First-principles data

| Formula | Symmetry | Theory | Result |
|---|---|---|---|
| Sr3AlO | Pm-3m | DFT (r2SCAN) | E_surf for the lowest-energy termination of the most easily formed face 0.53 J/m2 |
| Fe4 Mn1 Si3 | Amm2 | DFT (r2SCAN) | E_surf for the lowest-energy termination of the most easily formed face 1.51 J/m2; work function ϕ of the energetically favoured termination of the easiest-to-form crystal face 4.41 eV |
| scheelite-type BaWO4 | - | r²SCAN+rVV10 | E_surf for the lowest-energy termination of the most easily formed face 0.57 J/m2 |
| Al1 Au1 Ti1 | P63/mmc | DFT (r2SCAN) | E_surf for the lowest-energy termination of the most easily formed face 1.10 J/m2; work function ϕ of the energetically favoured termination of the easiest-to-form crystal face 4.53 eV |
| ScSbSe | P4/nmm | DFT (r2SCAN) | E_surf for the lowest-energy termination of the most easily formed face 0.41 J/m2; work function ϕ of the energetically favoured termination of the easiest-to-form crystal face 4.83 eV |
| Sb5Se | Imm2 | r²SCAN+rVV10 | E_surf for the lowest-energy termination of the most easily formed face 0.35 J/m2; work function ϕ of the energetically favoured termination of the easiest-to-form crystal face 4.45 eV |
| Cd4 Mg1 Sc3 | I4/mmm | DFT (r2SCAN) | E_surf for the lowest-energy termination of the most easily formed face 0.98 J/m2; work function ϕ of the energetically favoured termination of the easiest-to-form crystal face 3.99 eV |
| Ni1 Re3 | Pm-3m | DFT (r2SCAN) | E_surf for the lowest-energy termination of the most easily formed face 2.68 J/m2; work function ϕ of the energetically favoured termination of the easiest-to-form crystal face 5.41 eV |
| Ge2 Ni1 Rh4 | Pnma | DFT (r2SCAN) | E_surf for the lowest-energy termination of the most easily formed face 1.49 J/m2; work function ϕ of the energetically favoured termination of the easiest-to-form crystal face 4.76 eV |
| As2 Na1 Tc3 | C2/m | DFT (r2SCAN) | E_surf for the lowest-energy termination of the most easily formed face 0.31 J/m2; work function ϕ of the energetically favoured termination of the easiest-to-form crystal face 2.97 eV |
| Ni1 Tc3 | Pm-3m | DFT (r2SCAN) | E_surf for the lowest-energy termination of the most easily formed face 2.42 J/m2; work function ϕ of the energetically favoured termination of the easiest-to-form crystal face 5.18 eV |
| Ir2 Mg1 Y2 | Immm | DFT (r2SCAN) | E_surf for the lowest-energy termination of the most easily formed face 1.07 J/m2; work function ϕ of the energetically favoured termination of the easiest-to-form crystal face 3.38 eV |
| O1 Sn3 Ti5 | P63/mcm | DFT (r2SCAN) | E_surf for the lowest-energy termination of the most easily formed face 0.83 J/m2; work function ϕ of the energetically favoured termination of the easiest-to-form crystal face 4.19 eV |
| Nb3 Si1 Te6 | Pnma | r²SCAN+rVV10 | E_surf for the lowest-energy termination of the most easily formed face 0.19 J/m2; work function ϕ of the energetically favoured termination of the easiest-to-form crystal face 4.97 eV |
| ScOsB2 | Pnma | r²SCAN+rVV10 | E_surf for the lowest-energy termination of the most easily formed face 2.58 J/m2 |
| Ga3 Ge1 Zr4 | Pmma | DFT (r2SCAN) | E_surf for the lowest-energy termination of the most easily formed face 1.24 J/m2; work function ϕ of the energetically favoured termination of the easiest-to-form crystal face 4.51 eV |